DFT results

- Sn2O(CO3) (P212121), C 1s core level, reference: graphite, in space group 194: r²SCAN E$_B$ referred to the valence-band maximum (VBM) 288.02 eV, core-level shift (CLS) 3.62 eV, initial-state contribution to the core-level shift 2.46 eV, final-state part of the XPS binding energy shift 1.16 eV